{"compound": "tetragonal ordered K₀.₂₅Na₀.₇₅In₀.₅Al₀.₅", "space_group": "P-4m2, #115", "system": "substitutional thallium on the indium site (Tl_{In}) (site 2 of 2), sublattice concentration 1/8", "method": "PBE+D3", "energy of substitution [eV]": 0.1}